DFT results

r²SCAN+rVV10 predicts that a neutral zinc vacancy defect (Vac_{Zn}) in trigonal Ga2ZnGe2Te2S in #164 has a change of the net moment by a vacancy of 0.00 μB.